DFT results

| Crystal | System | Theory | Remark | Result |
|---|---|---|---|---|
| Si(100)-(2×1):H with one H per dimer atom | reaction Si-H* + TiI4 → Si-TiI3* + HI, 1.18 nm² of surface per supercell | optB88-vdW//r2SCAN+rVV10 | not checked against measurements | reaction energy (from the separated reactants to the adsorbed products) 0.59 eV; reaction energy (from the separated reactants to the separated products) 0.93 eV; desorption energy of the gaseous product 0.34 eV |
| reaction Co(iPr-dad)* → Co* + iPr-dad* on Al/Co-terminated CoAl(110) | iPr-dad: 1,4-diisopropyl-1,4-diazabutadiene | RPBE//rev-vdW-DF2 | this method puts whole depositions too far uphill; may include the slab's own magnetism; the program warned about an electronic state | reaction energy (each species adsorbed separately) -0.55 eV |
| bare ruthenium(0001) | reaction [C5H6O2]H* + Hf(NMe2)4 → [C5H6O2]Hf(NMe2)3* + HNMe2 (Hf(NMe2)4 = tetrakis(dimethylamido)hafnium) at a full inhibitor layer of acetylacetone (enol) (bound by Hacac → C5H7O2* + ½ H2; 2.5 per nm²), less one molecule per cell,, 1.57 nm² of surface per supercell | rev-vdW-DF2//r2SCAN+rVV10 | not checked against measurements | reaction energy (from the separated reactants to the adsorbed products) -1.43 eV |
| the reaction AlH2I* → AlH2* + I* on Al/Ir-terminated IrAl(110) | - | optB88-vdW//rev-vdW-DF2 | this method puts whole depositions too far uphill; a bond is so stretched that an adsorbate may be little more than its pieces | reaction energy (each species adsorbed separately) 0.02 eV |
| reaction CH3CHC(O)CHCHCHCH* + O* → CH3CHC(O)CHCHCHC* + OH* on the Rh(111) surface | - | rev-vdW-DF2 | not checked against measurements | reaction energy (each species adsorbed separately) 0.19 eV |
| a-Ta2O5 (4.7 OH/nm²) | reaction OH* + aniline → NHPh* + H2O, 1.27 nm² of surface per supercell | HSE06-D3(BJ)//r2SCAN+rVV10 | not checked against measurements; one patch of a glass that a learned potential made; the slab has a lower form | reaction energy (from the separated reactants to the adsorbed products) -0.49 eV; reaction energy (from the separated reactants to the separated products) 0.03 eV; desorption energy of the gaseous product 0.52 eV |
| the reaction HBr* → Br* + H* on Mo(111) | - | RPBE//rev-vdW-DF2 | not checked against measurements | reaction energy (each species adsorbed separately) -2.36 eV |
| NH3(a) + Cl(a) → NH2(a) + HCl(a) on CoSi2(111) (Si-terminated) | - | r2SCAN+rVV10//rev-vdW-DF2 | not checked against measurements | reaction energy (each species adsorbed separately) 0.90 eV |
| step NH3* + F* → NH2* + HF* on the Si-terminated (111) facet of the C54 phase of TiSi2 | - | rev-vdW-DF2 | not checked against measurements | reaction energy (each species adsorbed separately) 0.84 eV |
| decomposition of adsorbed IrH to adsorbed atomic Ir and H on silicon-terminated IrSi(011) (b < a < c axis convention) | - | r2SCAN+rVV10//rev-vdW-DF2 | this method puts whole depositions too far uphill | reaction energy (each species adsorbed separately) 0.24 eV |
| scission of a ring bond in cyclo[C(CHC)CHCHCHCH]*, yielding CHCHC(CHC)CHCH*, on Co(0001) | - | optB88-vdW//rev-vdW-DF2 | not checked against measurements | reaction energy (each species adsorbed separately) 0.39 eV |
| pristine TiN(100) | reaction SiMe2(nBu)(NMe2) → SiMe2(nBu)* + NMe2* (SiMe2(nBu)(NMe2) = butyl(dimethylamino)dimethylsilane), 1.16 nm² of surface per supercell | rev-vdW-DF2//r2SCAN+rVV10 | not checked against measurements | reaction energy (from the separated reactants to the adsorbed products, with the surface annealed) -0.29 eV |
| a-Si3N4 with an areal density of 4.3 per nm² for NH2 and 4.3 per nm² for NH | reaction Mo(C6H6)2 → Mo(C6H6)* + C6H6 at a full inhibitor layer of acetylacetone (enol) (bound by Hacac + NH2* → C5H7O2* + NH3; 3.4 per nm²), less one molecule per cell,, 1.16 nm² of surface per supercell | HSE06-D3(BJ)//r2SCAN+rVV10 | not checked against measurements; a structure isn't fully relaxed; its edge-sharing tetrahedra may be unusually reactive; one patch of a glass that a learned potential made; the slab has a lower form | reaction energy (from the separated reactants to the adsorbed products) 1.56 eV |
| step TaCl5* + Si* → TaCl4* + SiCl* on TaSi2(10-12) with Si termination | - | optB88-vdW//rev-vdW-DF2 | this method puts whole depositions too far uphill | reaction energy (each species adsorbed separately) -0.21 eV |
| bare W(110) | reaction MoCl5 → MoCl5* (between the inhibitors) at a full inhibitor layer of iodoethane (bound by EtI → C2H4* + I* + ½ H2; 2.7 per nm²), 1.48 nm² cell | rev-vdW-DF2//r2SCAN+rVV10 | not checked against measurements; the inhibitors move aside, over an unknown barrier | reaction energy (from the separated reactants to the adsorbed products) -2.22 eV |
| CH2CHCH* → CHCHCH* + H* step on the Si-terminated PtSi(011) slab (axes b < a < c) | - | optB88-vdW//rev-vdW-DF2 | not checked against measurements | reaction energy (each species adsorbed separately) 0.32 eV |
| a-Al2O3 (7.2 OH/nm²) | reaction O-H* + Mo(MeCp)(CO)2(NO) → O-Mo(CO)2(NO)* + MeCpH (Mo(MeCp)(CO)2(NO) = dicarbonyl(methylcyclopentadienyl)(nitrosyl)molybdenum), 1.11 nm² of surface per supercell | optB88-vdW//r2SCAN+rVV10 | not checked against measurements; one patch of a glass that a learned potential made; the slab has a lower form | reaction energy (from the separated reactants to the adsorbed products) -0.33 eV; reaction energy (from the separated reactants to the separated products) 0.52 eV; reaction energy (from the separated reactants to the separated products, with the surface annealed) 0.28 eV; desorption energy of the gaseous product 0.85 eV |
| I atom transfer from adsorbed SiCl3I to the Si-terminated (112) surface of tetragonal MoSi2, leaving SiCl3* | - | rev-vdW-DF2 | not checked against measurements | reaction energy (each species adsorbed separately) -1.58 eV |
| amorphous SiO2 with 4.1 OH per nm² | reaction O-H* + O-W(NtBu)2(NMe2)* → (O)2W(NtBu)2* + HNMe2 (later ligand exchange; following O-H* + W(NtBu)2(NMe2)2 → O-W(NtBu)2(NMe2)* + HNMe2; the grafted W is bonded to one O of the surface), 1.45 nm² cell | RPBE//r2SCAN+rVV10 | not checked against measurements; may be largely strain; one patch of a glass that a learned potential made | reaction energy (to the separated products) 0.25 eV; reaction energy (to the adsorbed products, before desorption) 0.47 eV; desorption energy of the gaseous product -0.23 eV |
| the reaction SiN(CH3)2* → N(CH3)2* + Si* on Si-terminated NiSi2(111) | - | rev-vdW-DF2 | not checked against measurements | reaction energy (each species adsorbed separately) -0.10 eV |
| dissociation of adsorbed CH3CH2OH into adsorbed CH2CH2OH and H on Ni(111) | - | optB88-vdW//rev-vdW-DF2 | not checked against measurements | reaction energy (each species adsorbed separately) 0.19 eV |
| Cu2O(100) with a bridging OH density of 5.6 nm⁻², as a model of the native oxide on Cu | reaction CoCp2 → C10H9Co* + H* (by C-H scission; CoCp2 = bis(cyclopentadienyl)cobalt), 1.43 nm² of surface per supercell | rev-vdW-DF2//r2SCAN+rVV10 | not checked against measurements | reaction energy (from the separated reactants to the adsorbed products, with the surface annealed) -0.63 eV |
| Ru(CO)5* dissociation to Ru(CO)4* + CO* on RuAl(100)-Al | - | r2SCAN+rVV10//rev-vdW-DF2 | this method puts whole depositions too far uphill | reaction energy (each species adsorbed separately) -0.12 eV |
| reaction Ni(iPr-dad)* → Ni* + iPr-dad* on Ni/Si-terminated NiSi(111) | iPr-dad: 1,4-diisopropyl-1,4-diazabutadiene | RPBE//rev-vdW-DF2 | this method puts whole depositions too far uphill; the surface itself rearranges | reaction energy (each species adsorbed separately) -0.43 eV |
| a-Hf2Si2O5N2 | reaction Si-N + NH3 → Si-NH2 + H-N of one molecule with one Si-N bond, attack at Si bearing 2 O and 2 N, one 1.69 Å bond chosen as representative, leaving N attached to 3 Si with its other bonds 120° and 151° from it | rev-vdW-DF2 on r2SCAN+rVV10 geometries | the same calculation in r2SCAN+rVV10 missed its lab check on reaction energies; a learned potential made the glass; other bonds change too; the search is unsure in glasses with a metal; the attacked bond doesn't fully break | reaction energy (from the free gas and the empty glass, negative if favourable) 1.20 eV |
| hydroxylated monoclinic HfO2(-111) surface with terminal and bridging OH densities of 2.3 and 2.3 nm⁻², respectively | reaction O-Hf(NMe2)3* → O-Hf(NMe2)(NMeCH2)* + HNMe2 (hydrogen transfer between ligands; following O-H* + Hf(NMe2)4 → O-Hf(NMe2)3* + HNMe2; the grafted Hf is bonded to two O of the surface), slab model with a 1.31 nm² lateral cell | HSE06-D3(BJ)//r2SCAN+rVV10 | not checked against measurements | reaction energy (to the separated products) 2.31 eV; reaction energy (to the adsorbed products, before desorption) 1.05 eV; desorption energy of the gaseous product 1.26 eV |
| reaction CH2CHC* → CHCHC* + H* on Si-terminated ZrSi2(021) (axes c < a < b) | - | RPBE//rev-vdW-DF2 | not checked against measurements | reaction energy (each species adsorbed separately) -0.43 eV |
| H transfer from adsorbed cyclo[CH2CH2CH2CHCH] to the Si-terminated RhSi(011) surface (MnP type, indexed with b < a < c) to form adsorbed cyclo[CH2CH2CHCHCH] | - | rev-vdW-DF2 | not checked against measurements | reaction energy (each species adsorbed separately) -0.02 eV |
| Cl ligand loss on Al/Sc-terminated Al3Sc(111) (Al(CH3CH(CH2)CH3)Cl2* → Al(CH3CH(CH2)CH3)Cl* + Cl*) | - | optB88-vdW//rev-vdW-DF2 | this method puts whole depositions too far uphill | reaction energy (each species adsorbed separately) -0.18 eV |
| phosphosilicate glass with one P to eight Si (modelled as Si32P4O74) | reaction Si-O + HCl → Si-Cl + H-O of one molecule with one Si-O bond, mean over 3 typical bonds | rev-vdW-DF2 on r2SCAN+rVV10 geometries | the same calculation in r2SCAN+rVV10 missed its lab check on reaction energies; the glass is a bond-switching model | reaction energy (from the free gas and the empty glass, negative if favourable) 0.82 eV |
| clean silicon (001) surface with a 2×1 reconstruction | reaction GeCl2(g) → GeCl2* (addition to dangling bonds; the Ge atom bridges the two sites) at the two atoms of one dimer (bare Ge and bare Ge), slab model with a 2.36 nm² lateral cell | rev-vdW-DF2//r2SCAN+rVV10 | not checked against measurements | reaction energy (from the separated reactants to the product) -0.93 eV |
| porous organosilicate glass (SiCOH) with a CH3:Si ratio of 2:3 (Si27C18O45H54 model) | reaction Si-CH3 + NH3 → Si-NH2 + CH4 of one molecule with one Si-CH3 bond, for one 1.84 Å Si–C bond selected for low transition-state energy, attacked Si coordinated by 3 O and 1 C, leaving C by 3 H and 1 Si, at 109°, 112° and 112° to the breaking bond | rev-vdW-DF2 on r2SCAN+rVV10 geometries | the same calculation in r2SCAN+rVV10 missed its lab check on reaction energies; the glass is a bond-switching model | reaction energy (from the free gas and the empty glass, with the by-product removed to the gas, negative if favourable) -0.64 eV |